DFT results

With HSE06 on r2SCAN geometries, we obtain for a Zn atom (with a share of the trapped electrons; neighbours O at 1.93, 2.02 and 2.24 Å; nearest metal Zn at 2.42 Å; 3.48 Å from the defect) at interstitial H (charge -1; as a hydroxyl; nearest metals In at 2.7 Å, In at 2.8 Å, Ga at 3.2 Å, In at 3.5 Å and Zn at 3.5 Å) in melt-quenched amorphous InGaZnO4 (quench rate 270 K/ps) (remark: such values missed their lab check; a learned potential made the glass; it may ionize in a larger cell; metals trap two of the electrons, and in HSE06 such forms are almost never as stable as charge +1) a QCC C_Q for Zn-67 of 25.8 MHz and a ηQ of 0.67.